Computed values

| Formula | Theory | Remark | n-SBH [eV] | p-SBH [eV] |
|---|---|---|---|---|
| YPt₂ on O-terminated diamond(110) | r2SCAN with HSE06 band edges | this method failed its lab check | 3.82 | 1.47 |
| Ta₂AlC on c-BN(001) | r2SCAN with HSE06 band edges | this method failed its lab check | 2.72 | 3.07 |